Computed values

Mg₂SnGeO₆ (space group R3) by PBEsol → static dielectric constant 12.1